Calculated properties

HSE06 on r2SCAN geometries gives an O atom (bonded to 1 In and 2 Ga at 1.88 to 2.01 Å) in non-crystalline In-Ga oxide of metal composition In:Ga = 1:5 (non-defective cell, melt-quench realization 7) (remark: such values missed their lab check; a learned potential made the glass) an electric quadrupole coupling constant C_Q of the O-17 nucleus of 5.30 MHz.